CuMg9O10 in C2/m was studied in r²SCAN (remark: has imaginary modes), where its most imaginary phonon frequency equals -172 cm-1, its highest phonon frequency equals 699 cm-1 and its highest longitudinal phonon frequency at gamma equals 690 cm-1.
Within r2SCAN+U, FeIn2SbO7 in Imma (remark: has imaginary modes) is found to have a most imaginary phonon frequency of -112 cm-1 and a highest phonon frequency of 876 cm-1.
Within r²SCAN, CaCu2O3 in Cmmm, No. 65 (remark: has imaginary modes) is found to have a most imaginary phonon frequency of -14 cm-1, a highest phonon frequency of 688 cm-1 and a highest longitudinal phonon frequency at gamma of 688 cm-1.
rubidium calcium tantalate (RbCa2Ta3O10) in P4/mmm, No. 123 was studied in r²SCAN (remark: has imaginary modes), where its most imaginary phonon frequency equals -224 cm-1 and its highest phonon frequency equals 1013 cm-1.
Ruddlesden-Popper K3Mn2F7 was studied in r2SCAN+U (remark: has imaginary modes), where its most imaginary phonon frequency equals -36 cm-1, its highest phonon frequency equals 510 cm-1 and its highest longitudinal phonon frequency at gamma equals 492 cm-1.
SnGe2F6 in C2/c, No. 15 was studied in r2SCAN+rVV10 (remark: has imaginary modes), where its most imaginary phonon frequency equals -15 cm-1, its highest phonon frequency equals 583 cm-1 and its highest longitudinal phonon frequency at gamma equals 580 cm-1.
BaTaV2O8 in P1, No. 1 was studied in r2SCAN+U (remark: has imaginary modes), where its most imaginary phonon frequency equals -42 cm-1, its highest phonon frequency equals 997 cm-1 and its highest longitudinal phonon frequency at gamma equals 977 cm-1.
Bi2MgNiO6 in P2_1/c, No. 14 was studied in r2SCAN+U (remark: has imaginary modes), where its most imaginary phonon frequency equals -283 cm-1.
Rb2KAl3F12 in R-3m was studied in r²SCAN (remark: has imaginary modes), where its most imaginary phonon frequency equals -28 cm-1, its highest phonon frequency equals 803 cm-1 and its highest longitudinal phonon frequency at gamma equals 803 cm-1.
tantalum disulphide (TaS2) in P6_3/mmc, No. 194 was studied in r2SCAN+rVV10 (remark: has imaginary modes), where its most imaginary phonon frequency equals -17 cm-1 and its highest phonon frequency equals 397 cm-1.
Within r²SCAN, AgScSnS3 in Cmcm, No. 63 (remark: has imaginary modes) is found to have a most imaginary phonon frequency of -31 cm-1, a highest phonon frequency of 354 cm-1 and a highest longitudinal phonon frequency at gamma of 354 cm-1.
elemental antimony (Sb) in Im-3m, No. 229 was studied in r2SCAN+rVV10 (remark: has imaginary modes), where its most imaginary phonon frequency equals -72 cm-1 and its highest phonon frequency equals 99 cm-1.
Within r²SCAN, BaSnF6 in R-3m (remark: has imaginary modes) is found to have a most imaginary phonon frequency of -53 cm-1, a highest phonon frequency of 608 cm-1 and a highest longitudinal phonon frequency at gamma of 603 cm-1.
Within r2SCAN+rVV10, InAsS3 in Cmc21 (remark: has imaginary modes) is found to have a most imaginary phonon frequency of -14 cm-1, a highest phonon frequency of 357 cm-1 and a highest longitudinal phonon frequency at gamma of 357 cm-1.
Ag2Zr(PO4)2 in P-3, No. 147 was studied in r²SCAN (remark: has imaginary modes), where its most imaginary phonon frequency equals -42 cm-1, its highest phonon frequency equals 1219 cm-1 and its highest longitudinal phonon frequency at gamma equals 1219 cm-1.
Within r²SCAN, Ba3CaGe2O6 in P-3m1, No. 164 (remark: has imaginary modes) is found to have a most imaginary phonon frequency of -27 cm-1 and a highest phonon frequency of 718 cm-1.